r2SCAN+rVV10 gives the reaction Bi (adatom) + Si (top layer) → Bi (top layer) + Si (adatom) (incorporation of an adatom) on clean Si(001)-2×1 (2.36 nm² cell) (remark: not checked against measurements) an energy change on incorporation (negative if favorable) of -0.15 eV.

r2SCAN+rVV10 gives the band of the rock of CH3 bonded to N (the 3rd highest in wavenumber of 4 such; one mode per cell) at the reacting site after the step O-H* + SiMe2(NMe2)2 → O-SiMe2(NMe2)* + HNMe2 on α-cristobalite SiO₂(101) with a single-silanol density of 4.9 nm⁻² (1.6 nm² cell) (remark: such values missed their lab check in r2SCAN+rVV10; the product may have lower forms) a harmonic frequency of 1115 cm^-1 and a harmonic wavenumber ν̃ of the deuterated analogue (D instead of H) of 852 cm^-1.

GGA-PBEsol predicts that an isolated Mo adatom on Mo(110) with 0.25 ML of Cr substituted into the surface layer (remark: the added element's arrangement is assumed) has a d_TS(ad–Mo), shortest, lowest-barrier hop of 2.30 Å, a vertical distance above the clean surface's outermost atom at the saddle of the minimum-barrier hop of 1.80 Å, a QTAIM (Bader) charge at the saddle point of the lowest-barrier hop of -0.06 e and a magnitude of the adatom's Hirshfeld spin moment at the transition state of the lowest-barrier hop of 0.01 μ_B.

LDA gives Be-Si co-doped wurtzite AlN with 8.33% Be and 8.33% Si on the cation sites (stress-free, one quasi-random Al40Be4Si4N48 cell, single domain) (remark: the same calculation in r2SCAN+rVV10 missed its lab check) a d33 of 5.8 pm/V, a d31 of -2.4 pm/V, a d15 of -2.7 pm/V and a d33,f piezo coefficient of a clamped thin film (c-axis direction) of 4.37 pm/V.

RPBE ΔSCF on r2SCAN+rVV10 geometries gives a Zr atom (bonded to 4 O) of gaseous tetrakis(tert-butoxo)zirconium (Zr(OtBu)4) (isolated molecule) (remark: its lab check passed, but lacked some of these elements; less sure for a transition metal in a compound) an E_B(Zr 3d5/2) − E_B(Zr 3d5/2 of Zr bonded to 4 Cl in gas-phase ZrCl₄) of -2.84 eV.

HSE06-D3(BJ) on r2SCAN+rVV10 geometries predicts that one H atom on suspended graphene with a hexagonal hexavacancy whose 6 edge carbons are substituted with N (where it lands) (remark: the spin state depends on the k-mesh) has a net spin magnetisation of 1 μ_B.

HISS gives a single water molecule incorporated molecularly or as two hydroxyl groups in amorphous indium gallium zinc oxide (In:Ga:Zn = 2:1:1) (at a site beside a void where it rests at charge 0 as a whole molecule, with O bonded to Zn at 2.11 Å, Fermi level at the conduction band minimum, against water vapour) (remark: a learned potential made the glass; not checked against measurements, and a related check on crystals missed; without dispersion; one site in one model) an E_f (q = 0) of -0.95 eV.

RPBE//rev-vdW-DF2 gives the reaction Ru(chd)* → Ru(cyclo[CH2CHCHCHCHCH])* + H* on Ru(0001) (chd: 1,3-cyclohexadiene) (remark: this method puts whole depositions too far uphill) a reaction energy at infinite separation of the adsorbed species of 0.26 eV.

harmonic transition-state theory on RPBE//rev-vdW-DF2 gives dissociation of adsorbed SiCl₃F into SiCl₃* and F* on Si-terminated t-WSi₂(112) (tetragonal) (remark: a lower path, on which other bonds change too, may exist; only an estimate, as no saddle converged; the reactant is unbound in this method, so this means little) a log10 k_fwd (s⁻¹) at 200 °C of 0.4, a log10 k_fwd (s⁻¹) at 300 °C of 2.5 and a log10 k_fwd (s⁻¹) at 400 °C of 4.0.

HSE06 (relaxed in HSE06) predicts that amorphous indium gallium zinc oxide (In:Ga:Zn = 3:1:2 in atomic ratio) with interstitial oxygen (at a site where it rests at charge 0 as a peroxide ion, with O bonded to Ga at 1.95 Å, Zn at 2.38 Å, and O bonded to Zn at 1.98 Å, In at 2.40 Å, In at 2.50 Å) (remark: a learned potential made the glass; not checked against measurements, and a related check on crystals missed; the RPA puts such levels lower in energy; one site in one model; includes a lasting rearrangement of the glass) has a (2-/0) transition level below the conduction band of 0.68 eV.

harmonic transition-state theory on rev-vdW-DF2 predicts that the reaction Ta((CH3)3CN)(N(CH3)2)* → Ta(N(CH3)2)* + (CH3)3CN* on N-terminated ε-TaN(10-11) (remark: this method missed its lab check on barriers; the saddle has no imaginary mode on a rigid slab) has a log10 k_fwd (s⁻¹) at 200 °C of 3.2, a log10 k_fwd (s⁻¹) at 300 °C of 4.9, a log10 k_fwd (s⁻¹) at 400 °C of 6.2 and a log10(k_rev/s⁻¹) at 300 °C, per site at unit coverages of 5.5.

DD-PBE0 on HSE06 geometries predicts that interstitial Ni in monoclinic HfO2 [P21/c] (charge +3, spin 1/2, about C1 symmetry) has a summed spin population Σρ(Hf) of 0.00 electrons, a summed spin population Σρ(Ni) of 0.93 electrons and a summed spin population Σρ(O) of 0.06 electrons.

r2SCAN+rVV10 predicts that SrZrO₃ (defect pyrochlore) (stress-free, space group I4122) (remark: not checked against measurements; the defect-pyrochlore cell's phonons weren't tested) has a length of the shortest cell axis of 10.344 Å, a second-longest lattice constant of 10.344 Å, a longest cell parameter of 10.849 Å, a V_cell/Z of 72.56 Å^3 and a maximum atomic offset with respect to the ideal structure of 0.81 Å.

HSEsol predicts that the Hf_In-Zn_Ga associate in InGaZnO₄ [P2/m] (with its cations ordered, in its lowest form at each charge) (remark: not checked against measurements) has a (0/+) donor level above the valence band of 0.33 eV, a ∂(ε(+1/0) − E_VBM)/∂P of -13 meV/GPa and a d[E_C − ε(+1/0)]/dP of 36 meV/GPa.

r2SCAN+rVV10 gives an unsupported ultrathin film of rutile-phase SnO₂ (P42/mnm) consisting of 6 cation planes parallel to (100) (2×1 cell, with 1 NH3 taken up on each face per 30 Å² cell) (remark: not checked against measurements; sensitive to the arrangement of H) a magnitude of the vacuum-level step across the film of 0.00 eV and a Δ(E_vac − E_VBM) relative to the bare film (bulk VBM, mean of the two faces) of -2.07 eV.

scalar-relativistic r2SCAN predicts that the isolated neutral N–Cs diatomic system (lowest electronic state found, the interaction energy over the bare nuclei's repulsion) (remark: not checked against measurements) has a screening function of the repulsive pair potential at 0.2 Å of 0.256, a screening function of the repulsive pair potential at 0.25 Å of 0.198, a screening function of the repulsive pair potential at 0.3 Å of 0.156, a screening function of the repulsive pair potential at 0.35 Å of 0.127, a screening function of the repulsive pair potential at 0.4 Å of 0.105 and a screening function of the repulsive pair potential at 0.45 Å of 0.0863.